Calculated properties

C₂₅H₂₃NSe (C2) / PBEsol+D3(BJ) (remark: doubtful: it includes the strain energy of another functional's geometry) / formation energy: 0.00 eV/atom
bismuth selenide iodide (P2₁/m), under biaxial strain of -0.5% in the (100) plane / LDA / CBM effective mass: 0.22 mₑ
AuNa₂AsS₄ (Pmn2₁) / PBEsol / hole conductivity effective mass (directional harmonic mean): 1.132 mₑ
Zr₄Cu₃Ni₅Sn₄ (P-43m), fixed Zr₄Ni₅Ag₃Sn₄ cell / r2SCAN / D(E) averaged from about 0.4 eV below to about 0.4 eV above E_F: 0.356 states/eV per atom
GeSi₅ (P-3m1), -2% axial strain in the [0001] direction / r2SCAN / lowest zone-center optical phonon frequency (negative if imaginary): 56.89 cm^-1
Rh₅GaAs (P4/mmm) / PET-OMat-S (machine-learned potential) / shear modulus (VRH average): 74.28 GPa / Young's modulus (Voigt–Reuss–Hill average): 197.8 GPa / c11: 280.7 GPa / c12: 133.1 GPa / c13: 169.1 GPa / c33: 253.2 GPa
Rh₅Ni (P4/mmm) / PET-OMat-S (machine-learned potential) / atomic volume: 13.5 A^3/atom
moly disulfide (P-6m2) / PBEsol+DMFT / largest local d moment surviving at long times in the paramagnet: 0.069 μB / largest instantaneous d-shell magnetic moment: 1.719 μB